{"formula": "Cu2ZrSe2S", "sg": "C2/m", "xc": "hybrid DFT (HSE06)", "theoretical band gap [eV]": 1.01}
{"formula": "C₇H₄AgNO₂S₂", "sg": "P2₁/c", "xc": "hybrid DFT (HSE06)", "theoretical band gap [eV]": 2.58}
{"formula": "Sn3SeS2", "sg": "P-3m1", "xc": "r²SCAN+rVV10", "theoretical band gap [eV]": 0.00}
{"formula": "FrTlTe2", "sg": "I4/mcm", "xc": "hybrid DFT (HSE06)", "theoretical band gap [eV]": 0.92}
{"formula": "K₃PdF₆", "sg": "P2₁/c", "xc": "DFT (r2SCAN)", "theoretical band gap [eV]": 1.01}
{"formula": "Rb₂HgPo", "sg": "Fm3̄m", "xc": "hybrid DFT (HSE06)", "theoretical band gap [eV]": 2.29}
{"formula": "Rb₂BaH₄", "sg": "I4̄2d", "xc": "hybrid DFT (HSE06)", "theoretical band gap [eV]": 3.81}
{"formula": "C7H18N2", "sg": "Cmc21", "xc": "hybrid DFT (HSE06)", "theoretical band gap [eV]": 6.12}
{"formula": "Cs₂RuBr₆", "sg": "Fm3̄m", "xc": "hybrid DFT (HSE06)", "theoretical band gap [eV]": 1.59}
{"formula": "Y₆PtS₄", "sg": "Cmcm", "xc": "hybrid DFT (HSE06)", "theoretical band gap [eV]": 0.00}
{"formula": "Rb3KU2Se6", "sg": "C2/m", "xc": "hybrid DFT (HSE06)", "theoretical band gap [eV]": 2.45}
{"formula": "Na3Sr2WO6", "sg": "C2/m", "xc": "hybrid DFT (HSE06)", "theoretical band gap [eV]": 1.80}
{"formula": "SrNi₂Bi₂", "sg": "I4/mmm", "xc": "hybrid DFT (HSE06)", "theoretical band gap [eV]": 0.00}
{"formula": "Cu₄AgZn₂", "sg": "Immm", "xc": "DFT (r2SCAN)", "theoretical band gap [eV]": 0.00}
{"formula": "TbCdCr2O8", "sg": "I-4m2", "xc": "hybrid DFT (HSE06)", "remark": "4f levels left out", "theoretical band gap [eV]": 1.44}
{"formula": "CaMgCu", "sg": "P2₁/c", "xc": "DFT (r2SCAN)", "theoretical band gap [eV]": 0.00}
{"formula": "BaSn₂S₄", "sg": "Pnma", "xc": "r²SCAN+rVV10", "theoretical band gap [eV]": 1.52}
{"formula": "RbCu₃Sc₂S₅", "sg": "Cmcm", "xc": "hybrid DFT (HSE06)", "theoretical band gap [eV]": 2.11}
{"formula": "C₁₄H₂₀O₄", "sg": "P1̄", "xc": "r²SCAN+rVV10", "theoretical band gap [eV]": 4.62}
{"formula": "Fr2MnCl6", "sg": "Fm-3m", "xc": "hybrid DFT (HSE06)", "theoretical band gap [eV]": 2.25}
{"formula": "NaAg₂TcF₈", "sg": "P2/m", "xc": "hybrid DFT (HSE06)", "theoretical band gap [eV]": 0.80}
{"formula": "PtScTaO₆", "sg": "P4₂nm", "xc": "hybrid DFT (HSE06)", "theoretical band gap [eV]": 2.68}
{"formula": "LiCrP₂O₇", "sg": "P2₁", "xc": "hybrid DFT (HSE06)", "theoretical band gap [eV]": 4.67}
{"formula": "Ni₅AlAs₂", "sg": "Immm", "xc": "DFT (r2SCAN)", "theoretical band gap [eV]": 0.00}